DFT results

formula; space group; system; functional; remark; result
SiGe (F-43m) with Bi replacing 3.7% of the Ge atoms (8.7×10²⁰ cm⁻³); -; ordered alloy, periodic array of neutral dopants, at the undoped r2SCAN lattice, no spin-orbit coupling; HSE06 on r2SCAN geometries; this method missed its lab check; computed change in the gap between the host-like VBM and CBM on doping -0.084 eV
La-Pd-Al compound LaPd2Al2; P4/nmm; r2SCAN structure; r²SCAN; -; "ρ₀λ product along a (constant mean free path approximation) 9.69 ×10⁻¹⁶ Ω m²; (ρ₀λ)_c, constant mean free path 34.6 ×10⁻¹⁶ Ω m²; product of bulk resistivity and electron mean free path ρ0λ (constant λ, conductivity averaged over directions) 12.7 ×10⁻¹⁶ Ω m²"
the gas-phase dissociation RuO3F2 → RuO2F2 + O; -; -; PBE0-D3(BJ)//ωB97X-D3(BJ); not checked against measurements; bond dissociation energy at 0 K 1.84 eV
O on B's site beside Cl on N's site in free-standing monolayer h-BN; -; -; dielectric-dependent range-separated hybrid r2SCAN; "the same atoms are lower as another defect; the conduction band edge is a weakly bound state; such values missed their lab check"; "trap depth Ec − Et (0/+) 5.22 eV; trap depth Ec − Et (−/0) 3.10 eV"
transition state (TS) of MoF6(g) + Si(CH3)(OSiH3)3(g) → Mo(CH3)F5(g) + SiF(OSiH3)3(g); -; "singlet path; second reactant: a molecular model of a methyl; surface modeled: a low-k organosilicate"; ωB97X-D3(BJ); -; "absolute value of the imaginary frequency 275 cm⁻¹; overall charge on the first reactant's atoms by Hirshfeld (stockholder) partitioning -0.02 e"
low-density non-crystalline InGaZnO4 (mass density 5.24 g/cm³); -; "In atom (bonded to 4 O; to 5 O without the defect; 3.24 Å from the defect) at interstitial H (charge -1; as a hydroxyl; nearest metals Zn at 2.7 Å, In at 2.7 Å, Ga at 3.0 Å, Ga at 3.1 Å and In at 3.2 Å)"; r²SCAN; "not checked against measurements; a learned potential made the glass; metals trap two of the electrons, and in HSE06 such forms are almost never as stable as charge +1; includes a lasting rearrangement of the glass; without the cell's charged background, about 0.2 eV higher per unit of positive charge; with the core hole its sign may differ"; "initial-state In 1s core-level shift (CLS) from the mean In binding energy in the defect-free film 0.58 eV; initial-state contribution to the In 1s binding energy shift, referenced to the same atom with no defect present 0.59 eV"
Ga2O3 (amorphous); -; "Ga atom (neighbours O at 1.89, 1.91, 2.05 and 2.13 Å; nearest metal Ga at 3.10 Å; 1.77 Å from the defect) with the most spin in its sphere at an O vacancy (charge +1; the missing O was bonded to 3 Ga; nearest metals Ga at 1.8 Å, Ga at 1.9 Å, Ga at 2.6 Å, Ga at 3.1 Å and Ga at 3.5 Å)"; r²SCAN; "not checked against measurements; a learned potential made the glass; this method's Ga and In couplings were 30 to 70% too small in two measured radicals; the isotropic part lacks core polarization; this form is never the stable one in HSE06"; "isotropic hyperfine coupling a_iso of gallium-69 2622 MHz; principal hyperfine parameter Aii(⁶⁹Ga), smallest by absolute value 2564 MHz; ⁶⁹Ga hyperfine coupling Ayy (intermediate-magnitude principal value) 2567 MHz; ⁶⁹Ga hyperfine tensor eigenvalue of greatest magnitude 2735 MHz"
MoNCl2 adsorbed on the Mo/N-terminated (001) surface of β-Mo2N; -; -; optB88-vdW//rev-vdW-DF2; the same calculation in rev-vdW-DF2 missed its lab check; formation energy w.r.t. Mo(s) + HCl(g) + NH3(g) + H2(g) -3.24 eV
bare monoclinic HfO2(001); -; ordered monolayer of the phosphonic acid C6H7O3P (R-PO(OH)2 → RPO3H* + H*, R = phenyl, H* on a surface anion), 2.53 molecules per nm², 2 per cell; optB88-vdW on rev-vdW-DF2 geometries; "this kind of calculation missed its lab check; such changes were mostly too negative; protons moved, so the layer isn't quite the equation's product; includes a rearrangement of the surface"; Φ_coated − Φ_uncoated (step in E_vac at zero band bending) -2.33 eV
amorphous Al2O3 surface with an OH density of 7.2 nm⁻²; -; "reaction Mo(CO)6 → Mo(CO)5* + CO at a full inhibitor layer of (dimethylamino)trimethylsilane (bound by SiMe3(NMe2) + H* → SiC3H9* + C2H7N; 2.7 per nm²), less one molecule per cell,, 1.11 nm² cell"; r2SCAN+rVV10; "one patch of a glass that a learned potential made; the slab has a lower form"; "QTAIM charge of the reacting O atom at the transition state -1.38 e; QTAIM charge of the reacting Mo atom at the transition state 1.46 e; QTAIM charge of the reacting C atom at the transition state 1.11 e"
OH-terminated amorphous SiO2 (4.1 OH nm⁻²); -; "Si atom (in C7H9O2Si; bonded to 2 O and C, and to O of the surface) of the adsorbed product of the step O-SiPh(OMe)2* + H2O → O-SiPh(OH)(OMe)* + MeOH (earlier: SiPh(OMe)3 binds at O-H and loses OMe as MeOH), coverage 0.69 per nm²"; r2SCAN ΔSCF on r2SCAN+rVV10 geometries; "its lab check passed, but had no case like this; one small patch, and a learned potential made the glass; the surface is metastable, as it has a lower form; the product may have lower forms"; "binding energy Eb of the silicon 2p3/2 level with respect to the vacuum level of the surface without adsorbates (calibrated to one measured line) 108.00 eV; ΔBE(Si 2p3/2) vs. the substrate peak -0.86 eV; Si 2p3/2 initial-state shift vs. the substrate line -0.80 eV; final-state contribution to the Si 2p3/2 core-level shift relative to the substrate peak -0.06 eV"
amorphous 1:1:4 indium-gallium-zinc oxide; -; "O atom (bonded to 1 In, 1 Ga and 2 Zn; 3.32 Å from the defect) at an O vacancy holding two H (charge +2; as one H on metal and a hydroxyl; the missing O was bonded to 1 In and 3 Zn; nearest metals Zn at 1.9 Å, Zn at 2.0 Å, Zn at 2.4 Å, In at 2.6 Å and Ga at 3.1 Å)"; LAK on r2SCAN geometries; "such values missed their lab check; a learned potential made the glass"; C_Q(¹⁷O) -1.73 MHz
gaseous BBr3(thf); -; name: tribromo(tetrahydrofuran)boron; ωB97M-V//ωB97X-D3(BJ); -; "B(2p) character of the attached electron's orbital after anion fragmentation 37 %; Br(4p) character of the attached electron's orbital after anion fragmentation 30 %; B(2s) character of the attached electron's orbital after anion fragmentation 17 %; proportion of the fragmented anion's extra-electron orbital not accounted for by shells occupied in the isolated atoms 15 %; square root of the mean-square radius of the fragmented anion's excess-electron orbital 2.0 angstrom"
the gas-phase dissociative ionization e⁻ + HfCl3(OSiH3) → HfCl3⁺ + SiH3O + 2 e⁻; -; -; CCSD(T)//ωB97X-D3(BJ); not checked against measurements; Eth (thermochemical, 0 K) 13.99 eV
gas-phase reaction YCl2(SMe) → YCl2 + SMe; -; -; a collision-limit estimate on CCSD(T)//PBE0-D3(BJ); not checked against measurements; "log10(k∞,max/s⁻¹) at 200 °C -22.0; log10(k∞,max/s⁻¹) at 300 °C -15.0; log10(k∞,max/s⁻¹) at 400 °C -10.0"
H–I bond cleavage (HI* → H* + I*) on the Si termination of hexagonal MoSi2(10-11); -; -; RPBE//rev-vdW-DF2; "not checked against measurements; the surface itself rearranges"; reaction energy E_rxn, non-interacting separate adsorbates -1.40 eV
clean Mo(110); -; "N atom (in CH3N; bonded to C, and to 3 Mo of the surface) of the adsorbed product of the step NMe2* → NMe* + CH3* (earlier: NMe2 is adsorbed alone), coverage 0.89 per nm²"; r2SCAN+rVV10; the product may have lower forms; "N-C bond distance 1.47 angstrom; min. N-Mo bond length (to surface) 2.08 angstrom; length of the longest bond from nitrogen to surface molybdenum 2.11 angstrom; height h above the top non-H atom of the adsorbate-free slab 1.3 angstrom"
CH2CHCH2 adsorbed on Pt(111); -; 1.29 nm² cell; RPBE//rev-vdW-DF2; -; "E_f per adsorbate at 5.4 nm⁻² (average, referenced to CH4(g) and H2(g)) 3.93 eV; E_f per adsorbate at 6.2 nm⁻² (average, referenced to CH4(g) and H2(g)) 4.20 eV"
gas-phase dissociative ionization e⁻ + CuCp(NCMe) → CuCp⁺ + MeCN + 2 e⁻; -; NCMe: acetonitrile; r2SCAN-D4//ωB97X-D3(BJ); not checked against measurements; Eth (thermochemical, 0 K) 9.25 eV
Ru(C2H5)Cp(CO)2 adsorbed on Ru(0001) precovered with 10.1 H per nm²; -; 1.59 nm² cell; rev-vdW-DF2; the search may have missed a lower arrangement of the layer; "Bader charge on the adsorbate (net) -0.65 e; work function change upon adsorption, ΔΦ -0.81 eV; highest unscaled harmonic adsorbate frequency ω_max 3167 cm⁻¹"
nitrided SiO2 layer on (110)-oriented Si; -; "O atom (bonded to 2 Si at 1.62 Å with an angle of 152°; 5.4 Å into the amorphous SiO2 from the interface) in a stack"; PBEsol ΔSCF on HSE06 geometries; "atoms' shifts narrowly missed their lab check; one small model of the interface"; "O 1s chemical shift from the average binding energy in the bulk-like region of the amorphous SiO2 0.01 eV; O 1s BE shift due to initial-state effects, relative to the average BE inside the a-SiO2 layer 0.11 eV; O 1s binding-energy shift due to final-state effects (reference: average line inside the amorphous SiO2 film) -0.10 eV"
bcc Mg; -; r2SCAN structure; PBEsol + Boltzmann transport with a constant mean free path; "the same calculation in r2SCAN missed its lab check; the lattice has imaginary phonons at 295 K in one or more functionals"; 295 K ordinary Hall coeff. (low field, − for electrons, + for holes) -0.629 ×10⁻¹⁰ m³/C
TiSi2 (titanium silicide); Fddd; platinum replacing silicon; RPBE on r2SCAN geometries; not checked against measurements; solution energy of Pt relative to bulk Pt and bulk Si 0.61 eV
intact Zn–O bond near the amorphous HfO2/amorphous InGaZn4O7 interface; -; 0.2 Å into the amorphous HfO2 from interface 1, total charge 0, reaction: Zn-O + H2 → Zn-H + H-O; r2SCAN+rVV10; "one path at one site in one model; an end point may not be fully relaxed; the reactants have a lower arrangement; not checked against measurements"; ΔEIS vs. neutral site + H2(g) 1.82 eV